{"formula": "Ca2SnSe3", "sg": "Immm", "xc": "PBEsol", "remark": "doubtful", "average electronic part of the relative permittivity": 10.44, "n_∞ (orientational average)": 3.230}
{"formula": "Hf2Pd3Pt3", "sg": "Fmmm", "xc": "LDA", "remark": "doubtful: it includes the strain energy of another functional's geometry", "excess enthalpy over a mechanical mixture of Pm-3m HfPd3 and Pm-3m HfPt3 [meV/atom]": -24.05}